DFT results

orthorhombic CaAu2 [No. 74] was studied in HSEsol, where its density of states within about 0.4 eV of the Fermi level equals 0.277 states/eV per atom.
Within SevenNet-0+D3(BJ) (machine-learned potential), a neutral vacancy on the Sr sublattice in trigonal SrInP [No. 156] (27-atom cell, μi = μi(pure element)) is found to have a defect formation energy of 2.37 eV.
Within rMS-RPBEl, a sheet of GeSeTe [P3m1] (2 layers) (remark: doubtful) is found to have a work function of 5.06 eV.
trigonal In4P2AsSb(11-20) [No. 156] (film thickness 8.6 Å) was studied in vdW-DF2 (remark: doubtful: it includes the strain energy of another functional's geometry), where its surface energy equals 0.36 J/m².
Within SG4, monoclinic In3Ga3Al4P6Sb4 [No. 8] is found to have a calculated band gap of 0.00 eV.
Within LDA, Al-site Sn (site 1 of 3) in orthorhombic Ca2IrPt3Al4 [No. 21] (site fraction 1/12) (remark: doubtful: it includes the strain energy of another functional's geometry) is found to have a substitution energy of 0.79 eV.
Pd substituting for Pt in RuPt [C2/m] (1 in 18) was studied in HSE06, where its substitution energy equals 0.09 eV.
Within vdW-DF, Li substituting for Sn in rutile SnO2 [P42/mnm] (1 in 8) (remark: doubtful) is found to have a net spin moment of the cell of 3 μB and a largest spin moment on one atom of 0.418 μB.
Within PBEsol, a neutral Te vacancy (site 2 of 4) in Mg2Zn5Te7 [Imm2] (28-atom cell, from the pure elements) is found to have a defect formation energy of 3.20 eV.
A neutral vacancy on the As sublattice (site 3 of 6) in monoclinic In6GaNAs6 [No. 8] (42-atom cell, μi = μi(pure element)) was studied in r2SCAN+D4 (remark: doubtful), where its defect formation energy equals 2.45 eV.
Within PBEsol, the (001) surface of Ni3Al [Pmmn] (12.8 Å film) is found to have a density of states within about 0.2 eV of the Fermi level of 1.228 states/eV per atom.
Si-site Rh in cubic calcium metasilicate perovskite (site fraction 1/8) was studied in r2SCAN, where its net spin moment of the cell equals 1 μB and its largest spin moment on one atom equals 0.441 μB.
Within MS2, a neutral Ge vacancy (next to 1 Ge and 3 Si) in Ge4Si3C3 [Cm] (30-atom cell, from the pure elements) (remark: doubtful: it includes the strain energy of another functional's geometry) is found to have a defect formation energy of -0.62 eV.
Within optB88-vdW, orthorhombic Mg4Hf4Sb3As [No. 38] (remark: doubtful: it includes the strain energy of another functional's geometry) is found to have an energy of formation of -0.44 eV per atom.
Within PBEsol, Rh-site Mn in tetragonal IrRh2Pt [No. 123] (site fraction 1/16) (remark: doubtful) is found to have a net spin moment of the cell of 1.854 μB.
orthorhombic TaNb2Mo2Si10(010) [No. 69] (film thickness 8.0 Å) was studied in HSE06 (remark: doubtful: it includes the strain energy of another functional's geometry), where its surface energy equals 2.13 J/m².
Within HISS+SOC, rhombohedral NaAgF2(100) [No. 166] (film thickness 13.6 Å) is found to have an electron affinity of 3.15 eV.
Within r2SCAN, trigonal K2AgVCl6(10-10) [No. 164] (film thickness 17.8 Å) is found to have an ionization potential of 5.28 eV.
Within LDA, monoclinic ordered GeS0.5Te0.5(110) [No. 11] (film thickness 16.4 Å) is found to have an ionization potential of 5.07 eV.
Within optB88-vdW, P-site Ge in orthorhombic LaPS [No. 62] (site fraction 1/8) (remark: doubtful) is found to have a net spin moment of the cell of 0.433 μB and a largest spin moment on one atom of 0.082 μB.
A neutral Pt-on-Ni antisite (site 3 of 3) in MoPt6Ni5 [Cmmm] (36-atom cell, from the pure elements) was studied in HSE06 (remark: doubtful: it includes the strain energy of another functional's geometry), where its defect formation energy equals 0.19 eV.
Within MS0, monoclinic ordered PbS0.75Se0.25(100) [No. 11] (film thickness 7.9 Å) is found to have an ionization potential of 4.72 eV.
hexagonal ZrTi5(10-10) [No. 189] (film thickness 13.3 Å) was studied in PBEsol, where its surface energy equals 2.16 J/m².
Within PBEsol, Zr substituting for Fe (site 1 of 2) in Fe3O4 [Amm2] (1 in 18) (remark: doubtful: it relaxed to a cell whose proportions differ from the given one's by over 8%) is found to have a density of states within about 0.4 eV of the Fermi level of 0.599 states/eV per atom, a spin polarisation near the Fermi level of -17.32 %, a net spin moment of the cell of 5.046 μB and a largest spin moment on one atom of 3.520 μB.
Within BEEF-vdW, Rh-site Pd in tetragonal IrRhNi2 [No. 119] (site fraction 1/9) (remark: doubtful: it includes the strain energy of another functional's geometry) is found to have a substitution energy of 0.49 eV.
Te-site I (site 1 of 3) in trigonal TiPt2Se3Te3 [No. 156] (site fraction 1/12) was studied in r2SCAN+D3(BJ), where its density of states within about 0.4 eV of the Fermi level equals 0.388 states/eV per atom, its spin polarisation near the Fermi level equals 32.01 % and its net spin moment of the cell equals 1.499 μB.
Te-site Ir (6-fold site) in rhombohedral arsenic telluride (site fraction 1/21) was studied in r2SCAN+rVV10, where its calculated gap between filled and empty levels equals 0.000 eV.
Within PBEsol, monoclinic In2Ga4PAs5 [No. 8] is found to have a calculated widest gap near the Fermi level of 0.204 eV and a calculated gap between filled and empty levels of 0.204 eV.
Within BEEF-vdW, a neutral Zn vacancy in YZnGa5 [P4/mmm] (28-atom cell) is found to have a density of states within about 0.4 eV of the Fermi level of 0.354 states/eV per atom.
A 2D form of monoclinic Mo2S2SeTe [No. 8] (1 layer thick) was studied in r2SCAN (remark: doubtful), where its ionization potential equals 5.86 eV.
cubic ZrNbMn2(110) [No. 225] (film thickness 4.4 Å) was studied in PBEsol, where its density of states within about 0.2 eV of the Fermi level equals 1.205 states/eV per atom, its spin polarisation near the Fermi level equals -21.58 % and its largest spin moment on one atom equals 1.929 μB.
monoclinic Mg3Ag2Ga9 [No. 12] was studied in PBEsol, where its volume equals 17.9 Å³ per atom.